Computed values

| formula | space group | case | functional | remark | computed E_g [eV] | experiment |
|---|---|---|---|---|---|---|
| CdInGaTe4 | I-4, tetragonal | - | DFT-HSE06 | - | 1.3 | - |
| La2GeI2 | R-3m, rhombohedral | - | DD-RSH-CAM with spin-orbit coupling | - | 0.7 | - |
| ScSiS3 | R-3, rhombohedral | spin-paired calculation | DFT-PBE | - | 1.2 | - |
| TaMnCo2As2 | P21/m, monoclinic | - | DFT-PBE | - | 0.0 | - |
| LaZn3 | Cmcm | - | DFT-PBE | - | 0.0 | - |
| La2Al3I12Cl3 | R32 | - | DFT-HSE06 | - | 4.5 | - |
| Sn2SbSe2I3 | Cmc21, orthorhombic | - | DFT-HSE06 | - | 1.4 | Sn2SbSe2I3 (phase not stated): band gap = 1.22 eV |
| LuAsO4 | I41/amd | - | DFT-HSE06 | - | 6.0 | - |
| Li5La6O6I13 | Cm | - | DFT-HSE06 | - | 2.4 | - |
| BaOs4Sb12 | Im-3, cubic | - | DFT-r2SCAN | - | 0.0 | band gap = 0 eV (filled skutterudite, a metal, no gap) |
| Li3Ni2SbO6 | C2/m, monoclinic | - | r2SCAN+U | - | 3.7 | - |
| Ca3SeS2 | P-3m1, trigonal | - | DFT-HSE06 | - | 3.1 | - |
| Ag2BaTe2 | I4/mmm, tetragonal | spin-paired calculation | r2SCAN+rVV10 | - | 1.1 | - |
| BaGa2GeS6 | P1 | - | r2SCANh | - | 3.9 | BaGa2GeS6 (trigonal, R3): band gap = 3.26 eV |
| Rb2AgPtBr6 | P-1 | - | HSEsol | - | 0.5 | - |
| La2CdO2Se2 | P42/nmc, tetragonal | - | r2SCAN+rVV10 | - | 2.6 | band gap = 3.3 eV (tetragonal, approximate) |
| Rb3Sb7 | R3c, rhombohedral | - | r2SCAN+rVV10 | - | 1.5 | - |
| CsTlSe | C2/m, monoclinic | - | DFT-PBE | - | 1.3 | - |
| K2HgS2 | Pbcm, orthorhombic | - | DFT-HSE06 | - | 3.2 | - |
| LiGe | I41/a, tetragonal | - | DFT-HSE06 | - | 0.0 | - |
| KNaSnTe5 | I4/mcm, tetragonal | - | DFT-HSE06 | - | 0.8 | - |
| RbCaHfF7 | Cmcm, orthorhombic | - | DFT-HSE06 | - | 8.7 | - |
| MgRh2Tl | P4/mmm, tetragonal | - | DFT-r2SCAN | - | 0.0 | - |
| CsFe2F6 | Imma | - | DFT-HSE06 | - | 1.5 | - |
| cubic perovskite CsCaCl3 | Pm-3m | - | DFT-HSE06 | - | 6.8 | - |
| K2TlTaS4 | I-42m, tetragonal | - | DFT-HSE06 | - | 3.4 | - |
| Cr2VO7 | P63, hexagonal | - | r2SCAN+U | - | 1.6 | - |
| Ho2NiAl3 | R-3m, rhombohedral | - | DFT-r2SCAN | 4f levels left out | 0.0 | - |
| CsAgMg2Te3 | P42/mmc, tetragonal | - | r2SCAN+rVV10 | - | 1.4 | - |
| Mn2Fe3Ti3O12 | P1, triclinic | - | r2SCAN+U | - | 1.0 | - |
| uranium oxysulfide (UOS) | P4/nmm, tetragonal | - | DFT-r2SCAN | - | 0.2 | - |
| Cu2BeSiS4 | I-4, tetragonal | - | DFT-HSE06 | - | 3.0 | - |